Calculated properties

At the PBEsol level, the Mg_Ga defect (next to 3 As and 1 Sb) in trigonal Ga3AsSb2 [P3m1] (substitution level 1/12) shows a substitution energy of -0.15 eV.
At the PBE level, hexagonal ordered W0.5Mo0.5Si [P-6m2] shows a lattice constant a of 3.137 Å and a lattice parameter c of 7.034 Å.
According to r2SCAN, the Cl_O defect (site 3 of 3) in orthorhombic chromium(VI) oxide (CrO3) [Ama2] (substitution level 1/24) has a net magnetic moment of the simulation cell (spin only) of 1 Bohr magnetons and a largest local magnetic moment (spin contribution) of 0.468 Bohr magnetons.
According to revPBE+D3(BJ), the (110) cubic lanthanum dihydride surface (film thickness 7.9 Å) has a near-Fermi-level density of states (DOS, window half-width ≈ 0.2 eV) of 0.302 states/eV per atom.
According to PBEsol, the Ag_Pd defect in cubic HfPdAl [F-43m] (with 25% silver) (remark: doubtful) has a near-Fermi-level density of states (DOS, window half-width ≈ 0.4 eV) of 0.944 states/eV per atom.
According to r2SCAN+rVV10, Ta5As4 [I4/m] has a near-Fermi-level density of states (DOS, window half-width ≈ 0.4 eV) of 0.334 states/eV per atom.
According to PBE+D4, the (010) monoclinic CdHg2ZnS4 surface [Cm] (film thickness 10.3 Å) has an electron affinity χ of 4.71 eV.
At the PBEsol+D3(BJ) level, the (110) surface of metacinnabar (mercuric sulfide) (film thickness 10.4 Å) shows an electron affinity χ of 5.04 eV.